DFT results

HSE gives the (1 0 0) surface of monoclinic Pb3Sn2Se2Te3 (space group #12) (12.8 Å slab) a calculated E_gap of 0.62 eV. TASK predicts that AgAlTeSe (space group I212121) has a calculated E_gap of 2.52 eV. HSE12s gives the (11-20) surface of hexagonal SrHSBr (space group #186) (9.3 Å slab) a calculated E_gap of 4.75 eV. DFT-LDA predicts that tetragonal CdSn2S3 (space group #139) has a calculated E_gap of 0.00 eV. As measured, PbCrO4 (P21/c) has a band gap of 2.3 eV. r²SCAN gives tetragonal lead(II) chromate (space group #88) a calculated E_gap of 1.67 eV. DFT-LDA predicts that a 2D sheet of monoclinic MnPtSe4 (space group #12) (2-layer) (remark: not the ground state) has a calculated E_gap of 0.00 eV. r²SCAN predicts that the (1 1 0) surface of monoclinic La3Au2As4 (space group #12) (7.9 Å slab) has a calculated E_gap of 0.00 eV. HSE gives the (1 1 0) surface of tetragonal MgHgTe2 (space group #122) (11.4 Å slab) a calculated E_gap of 2.08 eV.